- near-interface V_Si at the polar faces of 4H-SiC under nitrided SiO2, 1.3 Å into the 4H-SiC from interface 2, the C face, (000-1), of 4H-SiC against nitrided SiO2, at a site bonded to 2 C + 2 N: HISS (remark: one site in one model; a metastable level in HSE06; the defect moves or rebonds away from this site; includes a wider rearrangement of the stack; not converged with the cell's size; the same calculation in HSE06 missed its lab check) trap energy ET − EV for the +2/+1 transition, with EV of 4H-SiC 1.86 eV, trap energy ET − EV for the +1/0 transition, with EV of 4H-SiC 1.82 eV